Calculated properties

crystal & space group & method & remark & formation energy [eV/atom] \\
\hline
CsSnBr3 & R-3c & optB88-vdW & doubtful: it includes the strain energy of another functional's geometry & -1.5 \\
Ga$_{4}$AlSb$_{4}$As & I$\bar{4}$m2, no. 119 & AM05 & - & -0.1 \\
Hf$_{3}$NbAl$_{2}$C$_{2}$ & P3m1, no. 156 & SOGGA & - & -0.7 \\
Pt$_{5}$InAs & P4/mmm, no. 123 & PBEsol & - & -0.3 \\